DFT results

According to vdW-DF-cx, ordered Cd0.5Hg0.5Se [P-4m2, tetragonal] has a volume per atom of 29.0 Å³/atom. At the DFT (PBE) level, ordered Hf0.5Zr0.5WCr [Imm2, orthorhombic] shows a density of electronic states g(E) within roughly 0.2 eV on either side of the Fermi level of 0.537 states/eV per atom.